Computed values

Compound & Space group & Theory & Result \\
\hline
Ni2AlGe3 & C2221 & r²SCAN & nearest neighbours (Ni–Ge) 2.44 Å; nearest neighbours (Ni–Al) 2.45 Å \\
Cr3NiLi3S8 & R-3m, no. 166 & r²SCAN & nearest neighbours (Ni–S) 2.30 Å; nearest neighbours (Cr–S) 2.40 Å; nearest neighbours (Li–S) 2.58 Å \\
Ir6RuCr & P4/mmm, no. 123 & r²SCAN & nearest neighbours (Cr–Ir) 2.70 Å; nearest neighbours (Ir–Ir) 2.70 Å; nearest neighbours (Ru–Ir) 2.70 Å \\
Ti2NiPt2CuAl2 & P-4m2 & r²SCAN & nearest neighbours (Ti–Ni) 2.62 Å; nearest neighbours (Ti–Pt) 2.62 Å; nearest neighbours (Ni–Al) 2.63 Å; nearest neighbours (Pt–Al) 2.63 Å; nearest neighbours (Cu–Al) 2.64 Å \\
Sn4SrTe5 & Immm, no. 71 & r2SCAN+rVV10 & nearest neighbours (Sn–Te) 3.16 Å; nearest neighbours (Sr–Te) 3.20 Å \\
MgMn2P2O8F2 & P1, no. 1 & r2SCAN+U & nearest neighbours (P–O) 1.52 Å; nearest neighbours (Mn–F) 1.85 Å; nearest neighbours (Mn–O) 1.88 Å; nearest neighbours (Mg–F) 2.00 Å \\
GaIrTa & P-6m2, no. 187 & r²SCAN & nearest neighbours (Ir–Ga) 2.49 Å; nearest neighbours (Ta–Ta) 2.84 Å \\
CaRhSi2 & Cmcm & r²SCAN & nearest neighbours (Rh–Si) 2.36 Å; nearest neighbours (Ca–Si) 3.12 Å \\
LaNiIrAs2 & P4/nmm & r²SCAN & nearest neighbours (Ni–As) 2.37 Å; nearest neighbours (Ir–As) 2.55 Å; nearest neighbours (La–As) 3.18 Å \\
TcRu3 & P63/mmc & r²SCAN & nearest neighbours (Tc–Ru) 2.65 Å \\
AgCu3 & C2/m, no. 12 & r²SCAN & nearest neighbours (Cu–Cu) 2.48 Å; nearest neighbours (Cu–Ag) 2.65 Å \\
ZnAg2Hf & Fm-3m, no. 225 & r²SCAN & nearest neighbours (Ag–Zn) 2.82 Å; nearest neighbours (Hf–Ag) 2.82 Å \\
PtSr2P2 & C2/m, no. 12 & r²SCAN & nearest neighbours (P–P) 2.26 Å; nearest neighbours (Pt–P) 2.34 Å; nearest neighbours (Sr–P) 3.09 Å \\
SnPd3Mn2 & C2/m, no. 12 & r²SCAN & nearest neighbours (Mn–Pd) 2.66 Å; nearest neighbours (Pd–Sn) 2.74 Å \\
RuCu2AgF8 & P-1, no. 2 & r2SCAN+U & nearest neighbours (Cu–F) 1.88 Å; nearest neighbours (Ru–F) 1.97 Å; nearest neighbours (Ag–F) 2.31 Å \\
HfAgGa & P-6m2 & r²SCAN & nearest neighbours (Ag–Ga) 2.58 Å; nearest neighbours (Hf–Ag) 3.01 Å \\